{"formula": "Fm-3m PbF2(111) on P63/mmc WS2(0001)", "xc": "r2SCAN+rVV10", "interface separation energy [J m-2]": 0.301, "shortest interatomic distance across the interface [Å]": 3.03, "interface dipole [eV]": 0.203}
{"formula": "hexagonal Ti(0001) on top of hexagonal BaAgSb(10-10)", "xc": "r2SCAN+rVV10 with HSE06 band edges", "remark": "this method failed a lab check: a barrier's change between two metals on one substrate", "Ec − EF at the interface [eV]": 0.520, "EF − Ev at the interface [eV]": -0.165}
{"formula": "Fm-3m KBr(110) on R-3m RbLaO2(0001), fit 3", "xc": "r2SCAN+rVV10", "interface separation energy [J m-2]": 0.142, "shortest interatomic distance across the interface [Å]": 3.36, "interface dipole [eV]": 0.143}
{"formula": "I4/mmm Sr3Ti2O7(001) on I4/mmm Cs2HgO2(001)", "xc": "r2SCAN+rVV10", "interface separation energy [J m-2]": 0.314, "shortest interatomic distance across the interface [Å]": 2.63, "interface dipole [eV]": 0.924}